Calculations on cubic CaCu4Cd (space group F-43m, cubic) with PBEsol yield a bulk modulus of 98 GPa. Calculations on orthorhombic GaAlPSb (space group Pmm2, orthorhombic) with PET-MAD-S 1.6 (machine-learned potential) yield a bulk modulus of 62 GPa. With MACE-MPA-0 (machine-learned potential), we obtain for monoclinic Cu2MgSnSSe3 (space group Cm, monoclinic) a bulk modulus of 54 GPa. With PBEsol, we obtain for monoclinic CdMgZn3STe4 (space group Cm, monoclinic) a bulk modulus of 48 GPa. Calculations on trigonal SrScZn2Ga2 (space group P-3m1, trigonal) with r²SCAN yield a bulk modulus of 62 GPa. Calculations on cubic Ir2Si (space group Fm-3m, cubic) with vdW-DF3-opt1 yield a bulk modulus of 265 GPa. With PET-OMAD-S (machine-learned potential), we obtain for tetragonal MgCu2SiTe4 (space group I-42m, tetragonal) a bulk modulus of 51 GPa. With SevenNet-0 (machine-learned potential), we obtain for orthorhombic ScIn2AlN4 (space group Cmmm, orthorhombic) a bulk modulus of 191 GPa. With PET-OMat-S+D3(BJ) (machine-learned potential), we obtain for tetragonal CdHgZn2S4 (space group P-42m, tetragonal) a bulk modulus of 66 GPa. Calculations on monoclinic AlNb2Mo2W (space group Cm, monoclinic) with PET-MAD-S 1.6 (machine-learned potential) yield a bulk modulus of 175 GPa. Calculations on D022 MoNi3 (space group I4/mmm, tetragonal) with PBEsol yield a bulk modulus of 260 GPa. Calculations on Cd6ZnSe3Te4 (space group R3m) with Stillinger-Weber (force field) yield a bulk modulus of 49 GPa. With PET-OMAD-S (machine-learned potential), we obtain for trigonal CaSn2Se3 (space group P-3m1, trigonal) a bulk modulus of 54 GPa. Calculations on rocksalt HfN (space group Fm-3m, cubic) with PET-OMAD-S (machine-learned potential) yield a bulk modulus of 264 GPa. When it is measured, the bulk modulus is 260 GPa. With PET-OMat-S (machine-learned potential), we obtain for orthorhombic Ti3Fe (space group Immm, orthorhombic) a bulk modulus of 131 GPa. Calculations on rhombohedral GaSb (space group R-3m, rhombohedral) with r²SCAN yield a bulk modulus of 51 GPa. Measurements on GaSb (F-43m) find a bulk modulus of 55 GPa (crystalline).